Simulation summary

Compound  Case  Method  Remark  Result
brookite TiO2 with 4 Sn for Ti in 8 formula units  one quasi-random cell, stress-free, space group P1  r2SCAN+rVV10  not checked against measurements; the brookite cell's phonons weren't tested  average distance from Sn to its bonded neighbors 2.050 angstrom; CN_eff(Sn) 6; average distance from Ti to its bonded neighbors 1.959 angstrom; CN_eff(Ti) 5.8
anatase TiO₂/SnO₂ (100) superlattice  1 and 1 cation planes in turn, stress-free, space group Pmma  r2SCAN+rVV10  not checked against measurements  average distance from Sn to its bonded neighbors 2.036 angstrom; smallest nearest-neighbor distance around Sn 1.995 angstrom; CN_eff(Sn) 5.9; maximum displacement of tin atoms from their ideal sites 0.06 angstrom; average distance from Ti to its bonded neighbors 1.968 angstrom; smallest nearest-neighbor distance around Ti 1.922 angstrom
anatase modification of SnO₂  stress-free, space group I41/amd  r2SCAN+rVV10  not checked against measurements  average distance from Sn to its bonded neighbors 2.059 angstrom; smallest nearest-neighbor distance around Sn 2.051 angstrom; CN_eff(Sn) 6; maximum displacement of tin atoms from their ideal sites 0.00 angstrom; maximum displacement of oxygen atoms from their ideal sites 0.04 angstrom